Simulation summary

crystal	system	theory	remark	E(TS) − E(adsorbed reactants) [eV]	saddle-point energy relative to the reactant asymptote [eV]	E_a,rev (from adsorbed products) [eV]
α-cristobalite SiO2(101) with 4.9 single silanols per nm²	reaction O-As(NMe2)2* + H2O → O-As(NMe2)(OH)* + HNMe2 (co-reactant's ligand exchange; following O-H* + As(NMe2)3 → O-As(NMe2)2* + HNMe2; the grafted As is bonded to one O of the surface), 1.63 nm² cell	rev-vdW-DF2//r2SCAN+rVV10	r2SCAN+rVV10 missed its lab check on barriers	0.96	0.23	0.01